We ran PET-OMAD-S (machine-learned potential) on Mg3B5C (space group Amm2) (+2.4% biaxial strain in the (010) plane) and found that its atomic volume is 9 A^3/atom.